Calculated properties

C adatom on freestanding monolayer 1T-PtSe2 by rev-vdW-DF2 → lowest-energy charge state for a mid-gap Fermi level 0.00 e
low-density non-crystalline InGaZnO4 (mass density 4.75 g/cm³), O atom (bonded to 1 In, 1 Ga and 1 Zn; to 2 In, 1 Ga and 1 Zn without the defect; 3.52 Å from the defect) at interstitial H (charge -1; as a hydroxyl; nearest metals Ga at 2.3 Å, In at 2.6 Å, Zn at 3.0 Å, Ga at 3.1 Å and In at 3.1 Å) by HSE06 on r2SCAN geometries (remark: such values missed their lab check; a learned potential made the glass; metals trap two of the electrons, and in HSE06 such forms are almost never as stable as charge +1) → NQCC C_Q for ¹⁷O 4.96 MHz
slab model of the orthorhombic Pca21 Hf0.5Zr0.5O2 (101) surface (free-standing, 8 cation layers), c-axis polarization, alternating hafnium and zirconium planes, H2O uptake of 2 per 37 Å² per side by one-shot HSE06 on r2SCAN+rVV10 orbitals and geometries (remark: not checked against measurements) → ΔE_bulk of the parent phase relative to the m-phase (P21/c) 66.1 meV per cation
complexation equilibrium [GaF4(H2O)2]⁻(aq) + F⁻(aq) ⇌ [GaF5(H2O)]²⁻(aq) + H2O by r2SCAN-D4/SMD//B3LYP-D4 with 12 explicit outer waters (remark: the same calculation in ωB97M-V/SMD missed its lab check; the method's mean absolute error on like measurements is 1.9 log units) → log K for binding at 25 °C -2.7
elementary step CH3NC(CH3)NCH2* + O* → CH3NC(CH3)NCH* + OH* on Ir(111) by r2SCAN+rVV10//rev-vdW-DF2 (remark: the same calculation in rev-vdW-DF2 missed its lab check) → activation energy relative to the separately adsorbed reactants 1.49 eV
the gas-phase dissociative ionization e⁻ + GaMe(Me-amd) → Ga(Me-amd) + CH3⁺ + 2 e⁻, Me-amd: N,N'-dimethylacetamidinato by ωB97M-V//ωB97X-D3(BJ) (remark: not checked against measurements) → thermochemical threshold Eth(0 K) 10.98 eV
anatase TiO2 with 1 Sr for Ti and 2 F for O in 8 formula units, lowest arrangement found, stress-free by HSE06 on r2SCAN+rVV10 geometries (remark: the same calculation in r2SCAN+rVV10 missed its lab check; these methods wrongly put other TiO2 phases below rutile) → energy relative to rutile -159.4 meV per formula unit
Ge–H bond oxidation in GeH(GeH3)2-H (Ge cluster model) by aqueous ClO⁻, extra explicit H2O: 3, etchant: 1 mol/L, mechanism: one-step oxidation by ωB97M-V/SMD//B3LYP-D4 (remark: this method missed its lab check; B3LYP-D4 and ωB97M-V disagree, so the saddle may be misplaced; ωB97M-V's barriers for Ge and SiGe are far above those from measured etch rates) → activation free energy at 25 °C (largest rise from the reactants or any earlier minimum) 128.7 kJ mol⁻¹, lg(k/s⁻¹) per bond from Eyring theory at 25 °C and c(etchant) = 1 mol/L -9.8, Eyring log(k2/M⁻¹ s⁻¹) per bond at 25 °C and infinite dilution -9.8
SiO2 (P3121), α-quartz structure, in uniaxial strain normal to (10-10), lateral lattice held by r2SCAN meta-GGA → energy relative to the unstrained structure at 27% tensile strain 413.4 meV per atom, energy relative to the unstrained structure at 30% tensile strain 520.2 meV per atom, energy relative to the unstrained structure at 33% tensile strain 636.2 meV per atom, energy relative to the unstrained structure at 36% tensile strain 759.9 meV per atom, energy relative to the unstrained structure at 36.8% tensile strain 791.7 meV per atom
the aqueous equilibrium [Cd(C2H3N3)(H2O)5]²⁺ ⇌ [Cd(C2H2N3)(H2O)5]⁺ + H⁺, ligand, in any protonation state: 1,2,4-triazole by DLPNO-CCSD(T)/CBS//B3LYP-D4 plus ωB97M-V/SMD solvation with no outer waters and a literature proton hydration energy (remark: the same calculation in ωB97M-V/SMD missed its lab check; the method's mean absolute error on like measurements is 4.4 log units) → acid dissociation exponent at 25 °C 7.2
adsorbed SO2 on an unsupported MoS2 monolayer, 0.72 intact molecules per nm² by HSE06-D3//r2SCAN+rVV10 (remark: not checked against measurements) → ΔE_ads (negative means binding) -0.33 eV
C54 TiSi2, structure optimized with r2SCAN, axes chosen so that c > b > a by r2SCAN meta-GGA → ballistic-limit conductance per cross-sectional area, current crossing the (001) plane 0.535 ×10¹⁵ S/m², ballistic-limit conductance per cross-sectional area, current crossing the (100) plane 0.672 ×10¹⁵ S/m², ballistic-limit conductance per cross-sectional area, current crossing the (010) plane 0.593 ×10¹⁵ S/m², ballistic-limit conductance per cross-sectional area, current crossing the (110) plane 0.656 ×10¹⁵ S/m², ballistic-limit conductance per cross-sectional area, current crossing the (101) plane 0.644 ×10¹⁵ S/m², ballistic-limit conductance per cross-sectional area, current crossing the (011) plane 0.612 ×10¹⁵ S/m²
the gas-phase dissociative electron attachment e⁻ + SOCl2 → SCl2 + O⁻ by r2SCAN-D4//ωB97X-D3(BJ) (remark: not checked against measurements) → thermochemical threshold Eth(0 K) 3.19 eV
rhombohedral LaAlO3 (R-3c, #167), substitutional nitrogen impurity at the oxygen site, most stable configuration of each charge state by HSE06 hybrid DFT (remark: rough, as the host's stress is far from linear; not checked against measurements) → lowest principal elastic dipole moment at charge -1 and EF = Ev (positive sign: defect expands the lattice) 1.3 eV, middle of the three eigenvalues of the elastic dipole P, charge state q = -1, Fermi level pinned at the VBM, P > 0 for expansion 2.5 eV, largest principal value of the elastic dipole tensor in charge state -1 with the Fermi level at the VBM (positive for lattice expansion) 7.1 eV
the aqueous oxidation of the Si-Si bond of SiH2(OH)-Si(GeH3)3 (a cluster model of SiGe) by peracetic acid, 3 further explicit waters, etchant at 1 mol/L, multistep oxidation by B3LYP-D4/C-PCM (remark: this method missed its lab check) → Gibbs free energy increase at 25 °C between the two points that define the ωB97M-V barrier 73.6 kJ mol⁻¹
IrSi (Pnma), interstitial O, under 1 bar each of H2O and H2, if no compound forms by r2SCAN+rVV10 on rescaled r2SCAN geometries (remark: not checked against measurements) → common logarithm of the equilibrium O-to-host atom ratio in solid solution at 100 °C -34.0, common logarithm of the equilibrium O-to-host atom ratio in solid solution at 400 °C -19.7, common logarithm of the equilibrium O-to-host atom ratio in solid solution at 800 °C -13.0
clean tungsten (110) surface, reaction Mo(CO)6 → Mo(CO)5* + CO* at a full inhibitor layer of 2,2,6,6-tetramethyl-3,5-heptanedione (enol) (bound by Hthd → C11H19O2* + ½ H2; 1.3 per nm²), less one molecule per cell,, supercell area 1.48 nm², p_gas = 10 Pa by transition-state theory on optB88-vdW//r2SCAN+rVV10 (remark: not checked against measurements; an upper limit; with estimated vibrations) → log10 of the reaction probability per surface collision at 250 °C 0.0
decomposition step of surface-bound cyclic CCHCHCHCH to cyclic CCCHCHCH plus adsorbed H on Al/Sc-terminated Al3Sc(111) by optB88-vdW//rev-vdW-DF2 (remark: the same calculation in rev-vdW-DF2 missed its lab check) → barrier height from the adsorbed reactant to the transition state 1.30 eV
gas-phase dissociative electron attachment e⁻ + SnMe2(OH) → SnMe(OH)⁻ + CH3 by ωB97M-V//ωB97X-D3(BJ) (remark: not checked against measurements) → thermochemical threshold Eth(0 K) 0.68 eV
bilayer of α-In2Se3-type In2S3 (fourfold side down) on α-In2Se3-type In2S3 (fourfold side up) sliding from AcBbA BaAcB to AcBbA CbBaC stacking, stacking written from the bottom layer up, anion sites capitalized by r2SCAN+rVV10 (remark: not checked against measurements; a layer's own planes slip at some shifts, so it may keep its form only by symmetry; a change to the β form may be easier than sliding) → sliding barrier (out of AcBbA BaAcB stacking) 22.48 meV per unit cell, sliding barrier per area (out of AcBbA BaAcB stacking) 1.735 meV/Å², sliding barrier (out of AcBbA CbBaC stacking) 17.20 meV per unit cell
amorphous Nb2O5, one Ar atom, at one cell's lowest site, centred 2.98 Å from the nearest atom of the undisturbed glass, closest contact Ar to O 3.15 Å, at rest by r2SCAN+rVV10 (remark: a learned potential made the glass; bonds of the glass change) → q_Bader(Ar) 0.00 e, maximum host-atom displacement 0.47 angstrom, glass strain energy 0.02 eV
AlN(0001), with three F for every four top Al atoms, reacted AlCl3 (split into AlCl2 (on Al and F) and Cl (on Al)), coverage 1.00 per nm² by r2SCAN on r2SCAN+rVV10 geometries (remark: the slab has an unscreened polarization field; other products may be lower) → vacuum-level shift upon adsorption (vs. the adsorbate-free surface) 0.74 eV
the reaction RhCp(CO)2* + H* → Rh(CO)2* + CpH* on Rh(111) by rev-vdW-DF2 (remark: this method puts whole depositions too far uphill) → reaction energy for separately adsorbed reactants and products -0.21 eV
HfF4(100) facet, reaction Hf(OCH3)2* + 2 F* → Hf vacancy + HfF2(OCH3)2(g) at a top Hf atom (originally bonded to 6 F), lateral cell area of 1.52 nm² by HSE06-D3(BJ)//r2SCAN+rVV10 (remark: not checked against measurements; a state may be metastable) → ΔE_des of the etch product 3.80 eV